Computed values

compound; symmetry; case; theory; remark; result
trigonal PtPbAsO₆; P312; neutral Pt interstitial (Ptᵢ), 27-atom cell; HSE06; -; density of electronic states g(E) within roughly 0.4 eV on either side of the Fermi level 0.165 states/eV per atom
monoclinic ZrSn₃S₆Te₂; Cm; Br substituting for S (Br_S) (site 2 of 4), 1 in 12; LDA; -; density of electronic states g(E) within roughly 0.4 eV on either side of the Fermi level 0.246 states/eV per atom
monoclinic MnFe₆Co₇; P2/m; Ag substituting for Fe (Ag_Fe) (site 1 of 3), 8.33% Ag; PBEsol; -; "density of electronic states g(E) within roughly 0.4 eV on either side of the Fermi level 1.037 states/eV per atom; near-E_F spin polarization -38.40 %; total spin magnetic moment of the cell 57.15 Bohr magnetons; largest atomic spin magnetic moment 2.617 Bohr magnetons"
rhombohedral Nb₂WMo₄; R3m; Sn substituting for Nb (Sn_Nb) (site 1 of 2), 1 in 8; HSE06; -; density of electronic states g(E) within roughly 0.4 eV on either side of the Fermi level 0.423 states/eV per atom
Hf2Zr2NbS10; P3m1; neutral Hf vacancy (site 2 of 2), 45-atom cell; rVV10; doubtful: the cells may differ in a second way, such as a distortion that only some of them made, so their differences needn't come from the stated change; density of electronic states g(E) within roughly 0.4 eV on either side of the Fermi level 0.175 states/eV per atom
VNiSi; P3m1; -; r²SCAN; -; "density of electronic states g(E) within roughly 0.4 eV on either side of the Fermi level 0.571 states/eV per atom; near-E_F spin polarization 3.68 %; largest atomic spin magnetic moment 1.025 Bohr magnetons"
Ti2SiN; P63/mmc; Sn substituting for Si, 1 in 8; r²SCAN; -; density of electronic states g(E) within roughly 0.4 eV on either side of the Fermi level 0.442 states/eV per atom
Hf2PdH2; I4/mmm; neutral H vacancy, 25-atom cell; HSE06; -; density of electronic states g(E) within roughly 0.4 eV on either side of the Fermi level 0.511 states/eV per atom
trigonal TaWMo₃N₅; P3m1; neutral Ta-on-W antisite defect (Ta_W), 40-atom cell; r²SCAN+rVV10; -; density of electronic states g(E) within roughly 0.4 eV on either side of the Fermi level 0.435 states/eV per atom
SbVO4; I41md; -; PBEsol; doubtful: the moment doesn't fit the electron count, so bands are partly filled on this k-mesh; "density of electronic states g(E) within roughly 0.4 eV on either side of the Fermi level 0.314 states/eV per atom; near-E_F spin polarization 72.57 %; largest atomic spin magnetic moment 1.476 Bohr magnetons"
cubic ordered Hf₀.₅Zr₀.₅Ir₂; F4̄3m; -; LDA; -; density of electronic states g(E) within roughly 0.4 eV on either side of the Fermi level 0.911 states/eV per atom
orthorhombic RuCoNi₂Si₈; Fmmm; -; HSE06; -; density of electronic states g(E) within roughly 0.4 eV on either side of the Fermi level 0.214 states/eV per atom
tetragonal Sc₅Rh₄Sn; P4/mmm; neutral Sn-on-Rh antisite defect (Sn_Rh) (site 2 of 2), 40-atom cell; r²SCAN+rVV10; -; density of electronic states g(E) within roughly 0.4 eV on either side of the Fermi level 0.444 states/eV per atom
tetragonal Y₂Sc₂In₂O; I4/mmm; W substituting for Sc (W_Sc), 25% W; r²SCAN; doubtful: the average over energy may be far from the value at the Fermi level itself, and can even change the other way; density of electronic states g(E) within roughly 0.4 eV on either side of the Fermi level 0.521 states/eV per atom
Ca2AgSi3; Fmmm; Pd substituting for Ag, 1 in 4; rMS-RPBEl; -; density of electronic states g(E) within roughly 0.4 eV on either side of the Fermi level 0.231 states/eV per atom
rocksalt gallium monotelluride; -; B substituting for Te (B_Te), 1 in 16; LDA; -; density of electronic states g(E) within roughly 0.4 eV on either side of the Fermi level 0.371 states/eV per atom
tetragonal MgScTi₄Co₆; I4/mmm; -; rVV10; -; "density of electronic states g(E) within roughly 0.4 eV on either side of the Fermi level 0.692 states/eV per atom; near-E_F spin polarization 31.01 %; largest atomic spin magnetic moment 0.849 Bohr magnetons; ΔE_mix vs. P4/mmm ScTi₂Co₃ and P4/mmm MgTi₂Co₃ -12.19 meV atom⁻¹"
monoclinic Tl₆Cd₂BiSb; Pm; -; rMS-RPBEl; -; density of electronic states g(E) within roughly 0.4 eV on either side of the Fermi level 0.466 states/eV per atom
Hf3Zr5N8; P-1; neutral Zr vacancy (site 2 of 3), 32-atom cell; HSE06; -; density of electronic states g(E) within roughly 0.4 eV on either side of the Fermi level 0.233 states/eV per atom
monoclinic Ti₄CrCN₄; C2/m; neutral C-on-N antisite defect (C_N) (next to 2 Cr and 4 Ti), 30-atom cell; PBEsol; not the ground state; "density of electronic states g(E) within roughly 0.4 eV on either side of the Fermi level 0.416 states/eV per atom; near-E_F spin polarization 0.04 %; total spin magnetic moment of the cell 3.988 Bohr magnetons; largest atomic spin magnetic moment 1.719 Bohr magnetons"
trigonal Hf₂VC₃; P3̄m1; -; HSEsol; -; density of electronic states g(E) within roughly 0.4 eV on either side of the Fermi level 0.245 states/eV per atom
Si8CGe7; Pmm2; Sb substituting for Si (site 4 of 6), 1 in 16; PBEsol; -; density of electronic states g(E) within roughly 0.4 eV on either side of the Fermi level 0.108 states/eV per atom
cubic Pt₇Sb; Fm3̄m; neutral Pt-on-Sb antisite defect (Pt_Sb), 32-atom cell; PBEsol; -; density of electronic states g(E) within roughly 0.4 eV on either side of the Fermi level 1.188 states/eV per atom
Sc3Cu2Al; P4/mmm; -; HSE06; -; density of electronic states g(E) within roughly 0.4 eV on either side of the Fermi level 0.487 states/eV per atom